compound  symmetry  system  method  remark  E$_{vac}$ − E$_F$ [eV]
YPt$_2$Sn  No. 194  (10$\bar{1}$0) face, 7.8 Å film  SOGGA  -  3.84
HfSbTe  No. 71  (100) face, 5.8 Å film  r2SCAN+rVV10  -  4.01
WRh$_5$  No. 38  (010) face, 4.1 Å film  DFT-HSE06  -  4.15
VMnRuCo  No. 216  (110) face, 4.1 Å film  r2SCAN+rVV10  doubtful  4.48
ZrAg$_4$  No. 71  (001) face, 7.3 Å film  DFT-HSE06  -  3.26
CaHfIr  P4/nmm  (100) surface, 4.5 Å film  DFT-HSE06  -  2.63
Ba$_2$SrAg  No. 62  (100) face, 12.7 Å film  vdW-DF-cx  -  0.99
TaMo$_2$CN$_2$  No. 187  (11$\bar{2}$0) face, 7.2 Å film  DFT-r2SCAN  -  4.53